Computed values

| Compound | Symmetry | System | Theory | Result |
|---|---|---|---|---|
| AgSbGa₂S₅ | - | isolated sheet, biaxially strained in plane by +1% | DFT (r2SCAN) | energy relative to the unstrained cell 1.059 meV/atom; mean in-plane stress, positive in tension 1.439 N/m |
| orthorhombic SrRu₂Ga₅ | Immm | - | DFT (PBEsol) | lowest optical phonon at the zone centre (negative if imaginary) 26.67 cm⁻¹ |